According to r²SCAN, an O atom (bonded to 2 Ga and 1 Zn; 2.86 Å from the defect) at an O vacancy holding one H (charge -1; as H on metal; the missing O was bonded to 2 Ga and 2 Zn; nearest metals Ga at 1.5 Å, Ga at 1.6 Å, Zn at 1.9 Å, Zn at 2.4 Å and Zn at 2.9 Å) in amorphous oxide of Ga and Zn in the atomic ratio 1:1 (remark: such values missed their lab check; a learned potential made the glass; metals trap two of the electrons, and in HSE06 such forms are almost never as stable as charge +1) has a C_Q(¹⁷O) of 4.59 MHz and a quadrupolar asymmetry parameter ηQ of 0.27.
According to r²SCAN+rVV10, hafnium-doped wurtzite Al₀.₇₅Sc₀.₂₅N (6.25% of the cation sites) with 2.08% compensating cation vacancies (no applied stress, one quasirandom Al₃₂Sc₁₂Hf₃N₄₈ supercell, lowest-energy route found for polarity inversion of 48 f.u., path unconstrained) has a V/N_cation at the transition state of 22.85 Å³, a c/a ratio at the saddle point of 1.457 and a calculated band gap Eg (at the transition state) of 2.78 eV.
According to transition-state theory with Eckart tunneling on PBE0-D3(BJ)//ωB97X-D3(BJ), the gas-phase ligand exchange MoO2Cl2 + Al(N(CH3)2)3 → MoO2(N(CH3)2)Cl + Al(N(CH3)2)2Cl (remark: not checked against measurements; overstated, as the saddle lies below the reactants; the pair may be trapped as a complex) has a log₁₀ of the second-order rate constant (cm³ molecule⁻¹ s⁻¹) in the infinite-pressure limit at 100 °C of -9.8, a log₁₀ of the second-order rate constant (cm³ molecule⁻¹ s⁻¹) in the infinite-pressure limit at 200 °C of -10.9, a log₁₀ of the second-order rate constant (cm³ molecule⁻¹ s⁻¹) in the infinite-pressure limit at 300 °C of -11.8 and a log₁₀ of the second-order rate constant (cm³ molecule⁻¹ s⁻¹) in the infinite-pressure limit at 400 °C of -12.5.
At the r²SCAN+rVV10 level, NH₂ adsorbate on hydroxylated rutile SnO₂(110) with surface densities of 4.7 nm⁻² terminal OH and 4.7 nm⁻² bridging OH (molecular adsorbate, areal density 0.78 nm⁻²) (remark: at best metastable, as a reacted form is lower in r2SCAN+rVV10) shows a shortest H···N hydrogen-bond distance (surface O-H donor) of 1.78 Å and a largest change in N-H bond length on adsorption of -0.004 Å.
According to RPBE ΔSCF on r²SCAN+rVV10 geometries, a C atom (bonded to 3 H and N; one of 2 alike) of intact adsorbed SiMe3(NMe2) on bare Ir(111) (coverage 0.98 per nm²) (remark: not checked against measurements) has a C 1s binding energy plus the adsorbate-free surface's work function, minus the 1s binding energy of C bonded to 3 H and one N in gas-phase Me3SiNMe2 of -0.63 eV.
According to optB86b-vdW on r²SCAN geometries, Li migration by the vacancy mechanism in TaC in Fm-3m (on Ta's site, paired with a vacancy of Ta) (remark: not checked against measurements; the lowest pair isn't fully relaxed; may not be converged with the cell's size) has a solute–vacancy binding enthalpy at 0 K (positive when the pair is bound) of -0.21 eV.
At the transition-state theory on r²SCAN-D4//PBE0-D3(BJ) level, the gas-phase reaction WCl6 + H2O → WCl5(OH) + HCl (remark: not checked against measurements; the barrier from the reactants' complex may be much higher) shows a log10 of the pseudo-first-order rate constant in s⁻¹ at 100 Pa of co-reactant and 200 °C of -5.5, a log10 of the pseudo-first-order rate constant in s⁻¹ at 100 Pa of co-reactant and 300 °C of -4.0 and a log10 of the pseudo-first-order rate constant in s⁻¹ at 100 Pa of co-reactant and 400 °C of -2.8.
According to GGA-PBEsol, the band of the antisymmetric Si-H stretch of SiH2 bonded to Ge and Si (one mode per cell) at the reacting site after the step Si2H6(g) → Si2H5* + H* (at neighbouring atoms of two dimers in one row (bare Ge and bare Ge)) on bare Ge(001)-2×1 (cell area 2.6 nm²) (remark: the product may have lower forms) has a ν̃_harm of 2140 1/cm.
At the ωB97M-V//ωB97X-D3(BJ) level, the gas-phase complex formed between TaF₅ and (CH₃)₃CNH₂ before protolysis releases HF and leaves Ta((CH₃)₃CNH)F₄ (multiplicity = 1) (remark: not checked against measurements) shows a H − H(separated reactants) at 298 K of -146.9 kJ/mol.
At the r²SCAN level, a Zn atom (bonded to 5 O at 2.00 to 2.24 Å) in amorphous In-Zn oxide (In:Zn = 1:2) (defect-free, quenched sample 2) (remark: such values missed their lab check; a learned potential made the glass) shows a ⁶⁷Zn NMR quadrupolar coupling parameter C_Q of -10.6 MHz and a quadrupolar asymmetry parameter ηQ of 0.71.
At the binary-encounter-Bethe (BEB) theory on Hartree-Fock orbitals with an ωB97M-V threshold level, gaseous W(NtBu)(NMe2)2 (name: (tert-butylimido)bis(dimethylamido)tungsten) (remark: not checked against measurements; Hartree-Fock's electronic state may differ from DFT's) shows a total electron impact ionisation cross-section at 50 eV of 32.2 Å², a total electron impact ionisation cross-section at 70 eV of 34.0 Å², a total electron impact ionisation cross-section at 100 eV of 33.0 Å², a total electron impact ionisation cross-section at 200 eV of 26.1 Å², a total electron impact ionisation cross-section at 500 eV of 15.3 Å² and a total electron impact ionisation cross-section at 1000 eV of 9.29 Å².
At the r²SCAN+rVV10 level, the band of the Si-O stretch of OH bonded to Si (mixed with the motion of the slab's own bonds; the higher in wavenumber of 2 such; one mode per cell) at the reacting site after the step O-H* + Mo(NtBu)2(NMe2)2 → O-Mo(NtBu)2(NMe2)* + HNMe2 on (101) surface of α-cristobalite SiO₂ with 4.9 Q³ silanols/nm² (cell area 1.6 nm²) (remark: the product may have lower forms) shows a mean length of the bonds involved in the stretch of 1.617 Å, a Cartesian interatomic force constant along the bond of 27.0 eV/Å² and a contrib. of named motion to band of 72 %.
At the rev-vdW-DF2 level, Al(C₂H₅)₂* dissociation into Al(C₂H₅)* and C₂H₅* on the Al/Ni-terminated NiAl(110) surface (remark: this method puts whole depositions too far uphill) shows a reaction energy with each species adsorbed separately of 0.32 eV.
At the ωB97M-V/SMD//B3LYP-D4 level, Si–N bond cleavage in the silicon oxynitride cluster model Si(NHSiH₃)(OSiH₃)(OH)-NHSiH₃ by HF together with H₃O⁺ in aqueous solution (3 extra explicit H2O, [preassociated etchant] = 1 M, associative mechanism) (remark: this method missed its lab check) shows an electronic energy ΔE of the prereaction complex referenced to the free reactants of -54.8 kJ/mol, an electronic energy of TS1 (Si–F bond formation and H transfer) relative to the separated reactants of -46.7 kJ/mol, an electronic energy of the first intermediate (adduct) relative to the separated reactants of -99.0 kJ/mol, a ΔEel(separated reactants → adduct IM2) of -97.1 kJ/mol, an electronic energy of TS2 (H transfer) relative to the separated reactants of -85.3 kJ/mol and an electronic energy of the third intermediate (an adduct) with respect to the isolated reactants of -119.1 kJ/mol.
According to one-shot HSE06 on r²SCAN+rVV10 orbitals and geometries, a free-standing (101) film of 8 cation layers cut from polar orthorhombic (Pca21) HfO2 (polar axis c, with 5 H2O taken up on each face per 36 Å² cell) (remark: this method missed its lab check; it may have no barrier to the lower form; some molecules are loosely bound and turn easily; sensitive to the arrangement of H; only metastable; the k-mesh can miss a band edge) has a bulk-based ionization potential (IP) of the positive polar face of 6.64 eV and a bulk-based ionization potential (IP) of the negative polar face of 9.66 eV.
According to a collision-limit estimate on r²SCAN-D4//PBE0-D3(BJ), the gas-phase reaction Hf(OH)4 → Hf(OH)3 + OH (remark: not checked against measurements) has an upper-limit estimate of log10(k∞ / s⁻¹) at T = 200 °C of -41.2, an upper-limit estimate of log10(k∞ / s⁻¹) at T = 300 °C of -31.1 and an upper-limit estimate of log10(k∞ / s⁻¹) at T = 400 °C of -24.1.
According to r²SCAN-D4//ωB97X-D3(BJ), the gas-phase dissociative ionization e⁻ + HfBr2 → HfBr⁺ + Br + 2 e⁻ (remark: not checked against measurements) has an Eth (thermochemical, 0 K) of 11.53 eV.
At the harmonic transition-state theory on r²SCAN+rVV10//rev-vdW-DF2 level, Co(CH₂CHCH₂)(CO)₃* dissociation into Co(CO)₃* and CH₂CHCH₂* on the Co/Si-terminated CoSi(100) surface (remark: the same calculation in rev-vdW-DF2 missed its lab check on barriers; the slab's lower magnetic state isn't used) shows a log10 of the reverse rate constant in s⁻¹ at 300 °C, per site at unit coverages of -13.6 and a log10 of the fraction of gas-phase collisions with the surface that lead to reaction at 300 °C of 0.0.
According to ωB97M-V//ωB97X-D3(BJ), gaseous Ga(tBu)3 (name: tris(tert-butyl)gallium) (remark: not checked against measurements) has an adiabatic ionization energy (AIE) of 7.25 eV, an adiabatic electron affinity (AEA) of 0.27 eV and an anion VDE of 0.91 eV.
At the ωB97M-V/SMD//B3LYP-D4 level, the intermediate in the aqueous cleavage of the Si-N bond of Si(OH)3-NH2 (a cluster model of silicon nitride) by F⁻ (no further explicit waters, etchant at 1 mol/L, associative path; at this point: adduct) shows a Wiberg bond index (WBI) for the Si-N bond to the departing group of 0.34, a q_IAO(central Si) of 1.83 e, an intrinsic atomic orbital (IAO) charge of the departing nitrogen of -0.78 e and a Wiberg bond order of the new Si–F bond of 0.46.
At the PBE0-D3(BJ)/SMD//B3LYP-D4 with no outer waters level, the aqueous equilibrium [Cu(H2O)6]²⁺ + H2PO2⁻ ⇌ [Cu(H2PO2)(H2O)5]⁺ + H2O (ligand, in any protonation state: hypophosphite) (remark: the same calculation in ωB97M-V/SMD missed its lab check; the method's mean absolute error on like measurements is 8.8 log units) shows a log10 of the stability constant at 25 °C of 8.8.
According to CCSD(T)//ωB97X-D3(BJ), the reaction IrCl₂(OH)(g) + e⁻ → IrCl(OH)⁺(g) + Cl(g) + 2e⁻ (remark: not checked against measurements; includes a large, rough spin-orbit shift; a ground state's spin is unsure) has an Eth (thermochemical, 0 K) of 12.08 eV.
According to ωB97M-V//ωB97X-D3(BJ), the gas-phase dissociative electron attachment e⁻ + GeF4(PMe3) → GeF4⁻ + PMe3 (remark: not checked against measurements) has an Eth (thermochemical, 0 K) of -0.66 eV.
According to HSE, tetragonal P42/nmc HfO₂ co-doped with Gd on 6.25% of cation sites and F on 3.12% of anion sites (relaxed lattice parameters and positions (zero stress), one Hf₃₀Gd₂O₆₂F₂ SQS, no configurational averaging) (remark: not checked against measurements; the tetragonal cell is distorted, and is tetragonal only on average) has a one third of the trace of the optical dielectric tensor of 4.33.
At the r²SCAN+rVV10 level, ZrCp(NMe2)3 adsorbed on bare amorphous InGaZnO4 (coverage 0.86 per nm², intact) (remark: one small patch, and a learned potential made the glass; at best metastable, as a reacted form is lower in r2SCAN+rVV10) shows an adsorption-induced deformation energy of the surface of 1.52 eV, an adsorbate deformation energy of 1.93 eV, an interaction energy of the deformed adsorbate and surface of -7.13 eV and a change in nonlocal dispersion energy on adsorption of -1.01 eV.
According to r²SCAN+rVV10, MoF₆ on the TiN(111) surface passivated by a complete layer of NH where the next N layer would be (molecular adsorbate, areal density 1.08 nm⁻²) (remark: not checked against measurements; an idealized termination) has a ΔE_ads (negative means binding) of -2.10 eV.
At the PBE0-D3(BJ) level, gaseous PF2 shows a molecular dipole moment of 0.95 D, a HOMO level of -6.46 eV, a calculated HOMO-LUMO separation of 3.99 eV, a zero-point vibrational correction of 12.4 kJ/mol, an absolute entropy at 298 K (standard state) of 263 J/(mol K) and a wavenumber of the strongest IR-active mode in the harmonic approximation of 846 1/cm.
At the PBEsol + Boltzmann transport with a constant mean free path level, KCu4Se3 in P4/mmm (r2SCAN structure) (remark: not checked against measurements) shows an orbital contribution to the transverse MR ratio (3-axis avg., B·λ = 100 T·nm) of 1.1 %, an orbital contribution to the transverse MR ratio (3-axis avg., B·λ = 1000 T·nm) of 49 %, a longitudinal orbital MR (three-axis average, field × mean free path = 100 T nm) of 0.39 % and a longitudinal orbital MR (three-axis average, field × mean free path = 1000 T nm) of 6.5 %.
According to LAK + Landauer transport, the interstitially B-doped (011) twin boundary in MnP-type NiSi (solute coverage 1.51 atoms/nm²) (remark: the same calculation in r2SCAN missed its lab check on pure metals' clean boundaries; may not be converged) has a solute-induced increase in specific grain boundary resistance of 0.040 fΩ m², an area-normalized resistance of 1.93 fΩ m², a mean probability of electron backscattering at the interface of 51.8 % and an areal Landauer conductance of 0.2691 ×10¹⁵ S/m².
According to optB88-vdW//rev-vdW-DF2, the reaction MoF4* → MoF3* + F* on Mo(110) (remark: the same calculation in rev-vdW-DF2 missed its lab check) has an ETS − EIS, with the adsorbed reactant as initial state of 0.49 eV.
At the HSE level, Sb on N's site in β-Si3N4 in P63/m (charge +1, spin 1/2, on the N site with 3 Si at a mean 1.74 Å, about Cs symmetry, nucleus: Si with 4 N at 1.68 to 1.96 Å, 2.61 Å from the atom with the most spin) (remark: this charge is never the stable one) shows a Voronoi atomic spin population ρ of 0.141 electrons, a site-projected net spin of s character (PAW sphere) of 0.001 electrons, a Np↑ − Np↓ in the atom's PAW sphere of 0.026 electrons and a d-projected spin magnetization within the atom's PAW sphere of 0.021 electrons.
According to RPBE//rev-vdW-DF2, the reaction SiFCH3* → SiCH3* + F* on Si-terminated Mo3Si(110) (remark: not checked against measurements) has a reaction energy with each species adsorbed separately of -0.11 eV.